r2SCAN run on Fe5Co in P4/mmm finished: μ_Co = 1.90 μ_B
r2SCAN run on Au2 Cu1 Mn1 in Pmmn finished: μ_Mn = 4.17 μ_B, μ_Au = 0.06 μ_B
r2SCAN+rVV10 run on Cl9 Na1 Rb3 Sc2 in P3̄m1 finished: μ_Sc = 0.33 μ_B
r2SCAN run on Li2NpPuN4 in I-4m2 finished: μ_Np = 1.31 μ_B, μ_Pu = 3.42 μ_B
r2SCAN run on Nb1 O6 Pu1 Rb1 in C2 finished: μ_Pu = 1.73 μ_B
r2SCAN run on Ag2 Ba1 Eu1 F2 S2 in P4mm finished: μ_Eu = 6.71 μ_B
r2SCAN+rVV10 run on Gd5 Sb3 in P6₃/mcm finished: μ_Sb = -0.14 μ_B
r2SCAN run on Ag1 La2 O1 Sc1 in P4/mmm finished: μ_La = 0.06 μ_B, μ_Sc = 0.16 μ_B
r2SCAN+U run on Br6 Sr1 Tl1 U1 in P3̄1c finished: μ_U = 2.79 μ_B
r2SCAN+U run on F6 Ta1 V1 in R3̄m finished: μ_Ta = -0.37 μ_B, μ_V = 2.25 μ_B
r2SCAN+rVV10 run on Mn1 Nb1 S8 Tl6 in P4̄3m finished: μ_Mn = 1.91 μ_B
r2SCAN+U run on Am1 F6 Li1 Ni1 in P3̄1c finished: μ_Ni = -1.75 μ_B, μ_Am = 5.42 μ_B, μ_F = -0.03 μ_B
r2SCAN run on Cr1 Si3 V12 in Pmmm finished: μ_Cr = -1.20 μ_B
r2SCAN run on Co5 Mn6 Ru1 in Immm finished: μ_Ru = -0.59 μ_B
r2SCAN run on Cr2MnFeN in P4/mmm finished: μ_Cr = -2.05 μ_B, μ_Mn = 3.76 μ_B, μ_Fe = 1.93 μ_B, μ_N = 0.16 μ_B
r2SCAN run on Mn3 Zr2 in Fdd2 finished: μ_Zr = -0.64 μ_B
r2SCAN run on F8 Ir1 Pb2 in C2/m finished: μ_Ir = 0.50 μ_B
r2SCAN run on Hf4 N4 V1 in I4/m finished: μ_Hf = -0.04 μ_B, μ_V = 1.33 μ_B
r2SCAN+rVV10 run on C₉H₁₅GdO₁₂ in Cc finished: μ_Gd = 6.89 μ_B
r2SCAN run on GdRh in Pm-3m finished: μ_Gd = 7.08 μ_B, μ_Rh = -0.35 μ_B
r2SCAN run on elpasolite Cs₂KEuF₆ finished: μ_Eu = 5.87 μ_B
r2SCAN+U run on Ba3 Mn2 O9 Pu1 in P3̄m1 finished: μ_Mn = 3.46 μ_B, μ_Pu = 2.41 μ_B
r2SCAN run on Co1 Fe1 Gd2 Si2 in P4̄m2 finished: μ_Gd = 7.14 μ_B, μ_Fe = -1.53 μ_B, μ_Co = 0.96 μ_B
r2SCAN run on Ac2 O6 Tc1 in P2₁/c finished: μ_Tc = 0.51 μ_B
r2SCAN+U run on K₂Co(H₂P₂O₇)₂·2H₂O in P1̄ finished: μ_Co = 2.66 μ_B
r2SCAN+U run on Fe1 Mn3 Nb8 O24 in P2 finished: μ_Fe = -3.49 μ_B
r2SCAN run on Ga1 Sn3 Ti12 in Pmmm finished: μ_Ga = -0.05 μ_B
r2SCAN run on Ca1 Ni10 Y1 in Pmmm finished: μ_Ca = -0.05 μ_B, μ_Y = -0.08 μ_B
r2SCAN run on Cr2 Pt9 Sb1 in P4/mmm finished: μ_Cr = 3.16 μ_B
r2SCAN run on Hg1 O6 Pu1 Rb2 in C2/m finished: μ_Hg = 0.05 μ_B, μ_Pu = 1.08 μ_B
r2SCAN run on B2 Co9 Si4 in I4̄2m finished: μ_Si = -0.04 μ_B, μ_B = -0.03 μ_B
r2SCAN+U run on Ba2NpO2(PO4)2 in C2/m finished: μ_Np = 0.80 μ_B